Simulation summary

gaseous RuF⁻, quintet, anion of: ruthenium monofluoride; ωB97X-D3(BJ); Ru-F distance 2.009 Å
aqueous conversion of [Hf(NH2O)(OH)3(H2O)2] (distorted pentagonal bipyramidal, singlet, ligand bound by 1 O on N and 1 amine N) to [Hf(NH2O)(OH)3(H2O)] (trigonal prismatic, singlet, ligand bound by 1 O on N and 1 amine N), balanced by liquid water; ligand, in any protonation state: hydroxylamine; ωB97M-V/SMD//B3LYP-D4 with no outer waters (remark: not checked against measurements); standard Gibbs energy change at 25 °C 8.3 kJ/mol
amorphous indium gallium zinc oxide with an atomic ratio of In:Ga:Zn = 5:1:3, O atom (bonded to 3 In and 1 Zn at 1.92 to 2.23 Å), pristine structure from quench run 2; r2SCAN with semicore states (remark: such values missed their lab check; a learned potential made the glass); quadrupole coupling C_Q of ¹⁷O 0.77 MHz
tetragonal (P42/nmc) HfO₂ co-doped with Al on 3.12% and Sc on 3.12% of the cation sites, with compensating vacancies on 1.56% of the O sites, 0 GPa, Hf₃₀AlScO₆₃ quasirandom supercell, single configuration; HSE06 on r2SCAN+rVV10 geometries (remark: the same calculation in r2SCAN+rVV10 missed its lab check; the tetragonal cell is distorted, and is tetragonal only on average); energy relative to the polar Pca21 phase 20.4 meV per formula unit
isolated neutral Cr–Cs diatomic system, for the lowest-energy unrestricted determinant found; scalar-relativistic r2SCAN; net number of unpaired spins (2.4 Å apart) 5; net number of unpaired spins (2.6 Å apart) 5; net number of unpaired spins (2.8 Å apart) 5; net number of unpaired spins (3 Å apart) 5
Ga-doped layered hexagonal Al₀.₆₇Sc₀.₃₃N (8.33% of cation sites, layers held flat), in-plane cell vectors of the wurtzite phase's (0001) plane scaled by +3% biaxial strain, one special quasi-random Al₂₈Sc₁₆Ga₄N₄₈ cell; HSE06 on r2SCAN+rVV10 geometries (remark: not checked against measurements); highest filled level relative to the wurtzite film's (aligned at the anions) 0.81 eV; lowest empty level relative to the wurtzite film's (aligned at the anions) -0.25 eV
bare W(110), reaction Hf(MeCp)2Me(OMe) → Hf(MeCp)2(OMe)* + Me* (Hf(MeCp)2Me(OMe) = methoxo(methyl)bis(methylcyclopentadienyl)hafnium) at a full inhibitor layer of pyridine (bound by pyridine → C5H4N* + ½ H2; 4.7 per nm²), less one molecule per cell,, 1.48 nm² cell; optB88-vdW//r2SCAN+rVV10 (remark: not checked against measurements); transition-state energy (relative to the separated reactants) 1.21 eV; activation barrier (from the adsorbed state) 2.28 eV; shift of the transition-state energy by the inhibitor (inhibited less uninhibited surface, each at its best site) 3.62 eV
HF-treated amorphous HfO₂ (bare before treatment, 5.0 HF/nm² adsorbed), removal of one surface atom as HfF4(g), cell area 1.20 nm²; rev-vdW-DF2//r2SCAN+rVV10 (remark: not checked against measurements; a rebuilt layer, which a real surface needn't reach; an upper bound; one patch of a glass that a learned potential made); removal energy (at the easiest site found, with any ligands taken from the surface) 4.79 eV
diffusion of the Si self-interstitial along the coincidence interface of C54 TiSi2(001) with two sheets of graphene, matched at 1:4 surface cells, rotated by 0.1°, graphene strained by -2.8% and -3.4%, with a the shortest axis and c the longest; RPBE+D4 (remark: the same calculation in r2SCAN missed its lab check; an idealized interface; its dispersion energy is unsure; may depend on the cell's width); migration barrier (along [110]) 1.65 eV; migration barrier (in the plane, perpendicular to [110]) 1.41 eV; migration barrier in the easiest direction minus the bulk's 1.28 eV; migration barrier in the easiest direction minus the bulk's, plus the segregation energy -0.64 eV
amorphous In-Ga-Zn oxide (In:Ga:Zn = 5:1:6), O atom (neighbours Zn at 2.01 Å (which has 5 O), In at 2.12 Å (6 O), In at 2.17 Å (6 O), In at 2.23 Å (5 O); 2.52 Å from the defect) at an O vacancy holding two H (charge 0; as two H on metals; the missing O was bonded to 1 In, 1 Ga and 1 Zn; nearest metals Zn at 1.9 Å, Ga at 1.9 Å, In at 2.3 Å, Zn at 3.4 Å and Zn at 3.5 Å); LAK on r2SCAN geometries (remark: such values missed their lab check; a learned potential made the glass); quadrupole coupling C_Q of ¹⁷O -1.49 MHz; field-gradient asymmetry η 0.33
reaction Ir(CH2CHCHCH2)Cp(g) + 81/8 O2(g) → Ir(s) + 9 CO2(g) + 13/4 H2(g) + 9/4 H2O(g); r2SCAN+rVV10//rev-vdW-DF2 (remark: this method missed its lab check, putting depositions too far uphill); electronic reaction energy -42.03 eV; reaction free energy with each gas at 1 bar (200 °C) -44.03 eV; reaction free energy with each gas at 1 bar (300 °C) -44.39 eV; reaction free energy with each gas at 1 bar (400 °C) -44.77 eV
Al(C₂H₅)₃Br* → Al(C₂H₅)₃* + Br* on the Al-terminated Al₃Ti(110) surface; rev-vdW-DF2 (remark: a reactant or product has no intact minimum); Al-Br distance in the transition state (breaking bond) 3.27 Å; magnitude of the transition state's imaginary frequency (rigid slab) 43 cm-1; net Bader charge on the adsorbate in the transition state -0.86 e; zero-point correction to the forward barrier 0.00 eV
ZrO₂:Gd (Pca2₁, 6.25% cation-site substitution, 1.56% of O sites vacant for charge balance), single-domain (111) epitaxial film at -2% in-plane biaxial strain, single Zr₃₀Gd₂O₆₃ SQS, 1 ∥ long axis, 3 ∥ polarization defined relative to the fluorite phase; r2SCAN+rVV10 (remark: not checked against measurements; the polar phase is strongly distorted); piezoelectric constant d33,f of a clamped film (along its normal) -0.15 pm/V
C-type Sc₂O₃, Sb substituting for Sc (Sb_Sc), 8a site, 6-fold coordinated by O, average neighbour distance 2.12 Å, with elemental reservoirs; rev-vdW-DF2 with HSE06 band edges (remark: not checked against measurements); formation energy with Fermi level in mid gap 6.81 eV; most stable charge with Fermi level in mid gap 2 e
an O vacancy with added N near the interface of amorphous Al2O3 on amorphous In3GaZn2O8, 2.6 Å into the amorphous In3GaZn2O8 from interface 1; HSE (remark: one site in one model); net spin moment (charge state -1) 0.00 μB; length of the N atom's shortest bond, to Zn (charge state -1) 1.899 Å; intrinsic atomic orbital (IAO) charge of the N atom (charge state -1) -1.12 e
interstitial O at an asymmetric Σ75 (3 4̄ 0)/(2 1̄1 10) GB in fcc Rh, 52.2°, site no. 2 of 164 in order of increasing energy from a machine-learning potential, 0.92 solutes per nm²; r²SCAN (remark: the solute changed the boundary's structure); shortest O-Rh distance 1.98 Å; Bader charge of the O solute -0.87 e; Voronoi volume of the O solute 12.2 Å³
zinc- and tin-codoped wurtzite GaN, with 12.5% and 12.5% of cation sites occupied, respectively, 0 GPa, Ga₃₆Zn₆Sn₆N₄₈ quasirandom supercell, single configuration; LDA (remark: not checked against measurements); electromechanical coupling kt² 2.3 %
gaseous LaCl3(OH2), name: aquatrichlorolanthanum; PBE0-D3(BJ)//ωB97X-D3(BJ) (remark: not checked against measurements); vertical ionization energy 10.34 eV; adiabatic ionization energy 9.58 eV; vertical electron affinity 0.70 eV; adiabatic electron affinity 0.94 eV; anion vertical detachment energy 1.44 eV
body-centered cubic V; GGA-PBEsol (remark: not checked against measurements); product ρλ of resistivity and mean free path (constant mean free path) 3.37 ×10⁻¹⁶ Ω m²
CuAu-ordered GaAlAs2 [P-4m2], interstitial Zn, an ordered alloy; DD-RSH-CAM (remark: a lower state may be missing; a charge may not be stable; this method missed its lab check on levels); zero phonon line (hole capture at charge +1) 1.20 eV; relaxation energy (hole capture at charge +1) 0.11 eV; emission peak if radiative (hole capture at charge +1) 1.09 eV; emission width at 300 K (hole capture at charge +1) 0.17 eV
otherwise H-terminated 4H-SiC(0001) with bilayer steps, reaction NH2* → NH* + H* (decomposition of an adsorbed fragment; the group's H moves to a surface C atom that is two bonds from its site) at two neighbouring atoms of a step's edge (C-NH2 and bare C), surface supercell of 2.62 nm²; rev-vdW-DF2//r2SCAN+rVV10 (remark: not checked against measurements; the reference surface relaxed to a lower form); reaction energy -0.36 eV
TiCpCl3 adsorbed on Si-terminated C54-TiSi2(111); optB88-vdW//rev-vdW-DF2 (remark: the same calculation in rev-vdW-DF2 missed its lab check); adsorption energy (negative if bound) -0.72 eV; formation energy (against Ti(s), CH4(g), HCl(g) and H2(g)) 0.18 eV
hafnon (HfSiO₄), complex formed by P substituting for Si and interstitial H (P_Si–Hᵢ), ground-state structure at each charge state q; HSE (remark: not checked against measurements); change in formation energy at a hydrostatic volume change of -1.5% (charge -2, Fermi level at the valence band top) 148 meV; change in formation energy at a hydrostatic volume change of +1.5% (charge -2, Fermi level at the valence band top) -169 meV; change in formation energy at -2% biaxial strain in the (001) plane (charge -2, Fermi level at the valence band top) -25 meV; change in formation energy at +2% biaxial strain in the (001) plane (charge -2, Fermi level at the valence band top) -61 meV; change in formation energy at -1% strain under uniaxial stress along [100] in the most favourable orientation (charge -2, Fermi level at the valence band top) -15 meV; change in formation energy at +1% strain under uniaxial stress along [100] in the most favourable orientation (charge -2, Fermi level at the valence band top) -26 meV
H_i point defect near the interface of a-HfO₂ on a-InGaZn₄O₇, on the a-InGaZn₄O₇ side, 6.4 Å from interface 2, bonds: 1 O at charge +1, 1 Ga at charge -1; HSE (remark: one site in one model; a metastable level; the glass itself may hold the carrier; this method missed its lab check; includes rebonding); vertical level above valence band of amorphous InGaZn4O7 (charge 0 to -1) 3.17 eV; relaxation energy after the vertical transition (charge 0 to -1) 1.55 eV; vertical level above valence band of amorphous InGaZn4O7 (charge -1 to 0) 0.34 eV; relaxation energy after the vertical transition (charge -1 to 0) 1.28 eV; mass-weighted displacement ΔQ between the charge states (0/-1) 5.8 amu^½ Å